- Mg3PdZn (space group C2/m, no. 12): DFT-r2SCAN R(450 nm) 74 %, R(550 nm) 79 %, R(633 nm) 76 %, R(650 nm) 76 %
- Ta5Ru6Sb (space group Immm, no. 71): DFT-r2SCAN R(450 nm) 55 %, R(550 nm) 56 %, R(633 nm) 54 %, R(650 nm) 54 %
- Y2PtIn8 (space group P4/mmm, no. 123): DFT-r2SCAN R(450 nm) 65 %, R(550 nm) 64 %, R(633 nm) 65 %, R(650 nm) 64 %
- La2Mg4IrAu (space group Amm2, no. 38): DFT-r2SCAN R(450 nm) 57 %, R(550 nm) 57 %, R(633 nm) 58 %, R(650 nm) 57 %
- NiGaTe (space group R-3m): r²SCAN+rVV10 R(450 nm) 45 %, R(550 nm) 41 %, R(633 nm) 46 %, R(650 nm) 47 %
- BaSr3Au3 (space group Cmcm): DFT-r2SCAN R(450 nm) 63 %, R(550 nm) 59 %, R(633 nm) 63 %, R(650 nm) 64 %
- PdRhTe4 (space group P2/m, no. 10): r²SCAN+rVV10 R(450 nm) 62 %, R(550 nm) 64 %, R(633 nm) 64 %, R(650 nm) 63 %
- Rh3PtZn4 (space group P4/mmm): DFT-r2SCAN R(450 nm) 52 %, R(550 nm) 54 %, R(633 nm) 53 %, R(650 nm) 53 %
- Ag8InSn2 (space group C2/m, no. 12): DFT-r2SCAN R(450 nm) 66 %, R(550 nm) 67 %, R(633 nm) 68 %, R(650 nm) 68 %
- Ag3Te2S (space group Cmcm, no. 63): r²SCAN+rVV10 R(450 nm) 23 %, R(550 nm) 28 %, R(633 nm) 24 %, R(650 nm) 24 %
- Ca8Cu3In4N5 (space group Immm, no. 71): DFT-r2SCAN R(450 nm) 48 %, R(550 nm) 47 %, R(633 nm) 47 %, R(650 nm) 49 %
- TmNiSi2 (space group Cmcm): DFT-r2SCAN R(450 nm) 46 %, R(550 nm) 50 %, R(633 nm) 46 %, R(650 nm) 45 %
- Ta2Rh5Pt (space group Pbam, no. 55): DFT-r2SCAN R(450 nm) 60 %, R(550 nm) 62 %, R(633 nm) 59 %, R(650 nm) 57 %
- ScZr3Ti2 (space group P-62m, no. 189): DFT-r2SCAN R(450 nm) 60 %, R(550 nm) 58 %, R(633 nm) 57 %, R(650 nm) 57 %
- YZrNi4Ga2 (space group P-6m2): DFT-r2SCAN R(450 nm) 48 %, R(550 nm) 48 %, R(633 nm) 49 %, R(650 nm) 51 %
- Pd7Al2Sn (space group I4/mmm): DFT-r2SCAN R(450 nm) 56 %, R(550 nm) 58 %, R(633 nm) 59 %, R(650 nm) 61 %
- Pd3Ag2Au6 (space group C2/m, no. 12): DFT-r2SCAN R(450 nm) 51 %, R(550 nm) 56 %, R(633 nm) 61 %, R(650 nm) 61 %
- Hg2TeS (space group R3m, no. 160): r²SCAN+rVV10 R(450 nm) 30 %, R(550 nm) 35 %, R(633 nm) 36 %, R(650 nm) 35 %
- La2RhGa8 (space group P4/mmm, no. 123): DFT-r2SCAN R(450 nm) 64 %, R(550 nm) 66 %, R(633 nm) 65 %, R(650 nm) 65 %
- Ba2Ag2In (space group P4/mbm, no. 127): DFT-r2SCAN R(450 nm) 44 %, R(550 nm) 47 %, R(633 nm) 56 %, R(650 nm) 57 %
- MnIn2SbO8 (space group Cmmm, no. 65): r²SCAN+U R(450 nm) 18 %, R(550 nm) 18 %, R(633 nm) 16 %, R(650 nm) 15 %
- Hf3SiC (space group Cmcm, no. 63): DFT-r2SCAN R(450 nm) 43 %, R(550 nm) 42 %, R(633 nm) 43 %, R(650 nm) 44 %
- YPt4Ga2 (space group P4_2/mnm, no. 136): DFT-r2SCAN R(450 nm) 54 %, R(550 nm) 57 %, R(633 nm) 60 %, R(650 nm) 59 %
- LaIrPtAl5 (space group Imm2, no. 44): DFT-r2SCAN R(450 nm) 52 %, R(550 nm) 54 %, R(633 nm) 55 %, R(650 nm) 56 %
- YRu3Si2 (space group P6/mmm, no. 191): DFT-r2SCAN R(450 nm) 41 %, R(550 nm) 52 %, R(633 nm) 60 %, R(650 nm) 62 %
- Li3Zn2 (space group R-3m, no. 166): DFT-r2SCAN R(450 nm) 70 %, R(550 nm) 78 %, R(633 nm) 81 %, R(650 nm) 82 %
- Ti3TaAl2C2 (space group P3m1, no. 156): DFT-r2SCAN R(450 nm) 46 %, R(550 nm) 41 %, R(633 nm) 44 %, R(650 nm) 45 %
- Hf2Zr3P2Te4 (space group R-3m, no. 166): r²SCAN+rVV10 R(450 nm) 46 %, R(550 nm) 45 %, R(633 nm) 46 %, R(650 nm) 47 %
- Sc3Mg2Ag4 (space group P-3m1): DFT-r2SCAN R(450 nm) 49 %, R(550 nm) 49 %, R(633 nm) 57 %, R(650 nm) 58 %
- Y6MgSe8 (space group Fm-3m, no. 225): r²SCAN+rVV10 R(450 nm) 9 %, R(550 nm) 7 %, R(633 nm) 23 %, R(650 nm) 28 %
- Sr2Pd2Ga (space group Fdd2, no. 43): DFT-r2SCAN R(450 nm) 42 %, R(550 nm) 56 %, R(633 nm) 59 %, R(650 nm) 60 %
- CoRh2Zn (space group P4/mmm, no. 123): DFT-r2SCAN R(450 nm) 62 %, R(550 nm) 62 %, R(633 nm) 64 %, R(650 nm) 65 %